{"compound": "a-InGaZnO₄ at a low density of 5.53 g/cm³", "system": "In atom (neighbours O at 2.10, 2.12, 2.14, 2.22, 2.36 and 2.46 Å; nearest metal Zn at 3.07 Å; 3.0 Å from the defect) at an O vacancy (charge +2; the missing O was bonded to 2 In and 1 Ga; nearest metals In at 2.5 Å, Ga at 3.0 Å, In at 3.0 Å, Zn at 3.1 Å and In at 3.3 Å)", "method": "LAK on r²SCAN geometries", "remark": "such values missed their lab check, which had only other elements; a learned potential made the glass", "C_Q (e²qQ/h) of ¹¹⁵In [MHz]": 284, "η (EFG)": 0.07}
{"compound": "amorphous In-Ga-Zn oxide (In:Ga:Zn = 3:2:1)", "system": "In atom (bonded to 5 O; 3.96 Å from the defect) at an O vacancy (charge +2; the missing O was bonded to 2 In and 1 Ga; nearest metals In at 2.2 Å, Ga at 2.3 Å, In at 2.6 Å, In at 3.0 Å and Ga at 3.4 Å)", "method": "HSE06 on r²SCAN geometries", "remark": "such values missed their lab check, which had only other elements; a learned potential made the glass", "C_Q (e²qQ/h) of ¹¹⁵In [MHz]": 242}
{"compound": "amorphous In-Ga-Zn oxide (In:Ga:Zn = 4:2:3)", "system": "In atom (bonded to 6 O at 2.08 to 2.46 Å), defect-free, quenched sample 2", "method": "r²SCAN with semicore states", "remark": "such values missed their lab check, which had only other elements; a learned potential made the glass", "C_Q (e²qQ/h) of ¹¹⁵In [MHz]": -208}
{"compound": "amorphous In-Ga oxide (In:Ga = 1:1)", "system": "In atom (with a share of the trapped electrons; neighbours O at 2.11 and 2.18 Å; nearest metal In at 2.83 Å; 1.76 Å from the defect) at an O vacancy holding one H (charge -1; as H on metal; the missing O was bonded to 2 In and 1 Ga; nearest metals In at 1.8 Å, In at 2.1 Å, Ga at 2.1 Å, In at 3.7 Å and Ga at 3.7 Å)", "method": "LAK on r²SCAN geometries", "remark": "such values missed their lab check, which had only other elements; a learned potential made the glass; metals trap two of the electrons, and in HSE06 such forms are almost never as stable as charge +1", "C_Q (e²qQ/h) of ¹¹⁵In [MHz]": -508, "η (EFG)": 0.84}
{"compound": "amorphous In-Ga-Zn oxide (In:Ga:Zn = 4:1:1)", "system": "In atom (bonded to 5 O; to 4 O without the defect; 3.97 Å from the defect) at an O vacancy (charge +2; the missing O was bonded to 2 In and 2 Ga; nearest metals Ga at 2.2 Å, In at 2.3 Å, In at 2.5 Å, Ga at 2.8 Å and Zn at 3.3 Å)", "method": "LAK on r²SCAN geometries", "remark": "such values missed their lab check, which had only other elements; a learned potential made the glass; includes a lasting rearrangement of the glass", "C_Q (e²qQ/h) of ¹¹⁵In [MHz]": -366}
{"compound": "amorphous multicomponent oxide with In, Ga and Zn cations in a mole ratio of 1:2:1", "system": "In atom (bonded to 5 O at 2.08 to 2.20 Å), pristine structure from quench run 3", "method": "HSE06 on r²SCAN geometries", "remark": "such values missed their lab check, which had only other elements; a learned potential made the glass; the sign means little, as η is near 1", "C_Q (e²qQ/h) of ¹¹⁵In [MHz]": 178}
{"compound": "amorphous multicomponent oxide with In, Ga and Zn cations in a mole ratio of 2:1:1", "system": "In atom (bonded to 6 O; 3.98 Å from the defect) at an O vacancy holding one H (charge -1; as H on metal; the missing O was bonded to 2 Ga and 1 Zn; nearest metals Ga at 1.7 Å, Ga at 1.9 Å, Zn at 2.4 Å, Ga at 2.6 Å and Ga at 3.7 Å)", "method": "LAK on r²SCAN geometries", "remark": "such values missed their lab check, which had only other elements; a learned potential made the glass; the structure isn't a minimum in HSE06; metals trap two of the electrons, and in HSE06 such forms are almost never as stable as charge +1", "C_Q (e²qQ/h) of ¹¹⁵In [MHz]": -125}
{"compound": "amorphous multicomponent oxide with In, Ga and Zn cations in a mole ratio of 5:1:6", "system": "In atom (neighbours O at 2.07, 2.08 and 2.10 Å; H at 1.71 Å; nearest metal In at 3.15 Å; 1.71 Å from the defect) at an O vacancy holding one H (charge +1; as H on metal; the missing O was bonded to 4 In; nearest metals In at 1.9 Å, In at 2.3 Å, In at 2.3 Å, In at 2.4 Å and In at 3.8 Å)", "method": "LAK on r²SCAN geometries", "remark": "such values missed their lab check, which had only other elements; a learned potential made the glass", "C_Q (e²qQ/h) of ¹¹⁵In [MHz]": -361, "η (EFG)": 0.81}